{"formula": "LaGaOSe2", "sg": "Pca2_1", "case": "neutral Li_i, 40-atom supercell, elemental reference states", "xc": "SevenNet-l3i5 (machine-learned potential)", "defect formation energy [eV]": -1.12}
{"formula": "γ-GaSe", "sg": "R3m", "case": "In substituting for Ga (site 2 of 2), 1 in 14", "xc": "LDA", "remark": "doubtful: it includes the strain energy of another functional's geometry", "substitution energy E_sub [eV]": 0.24}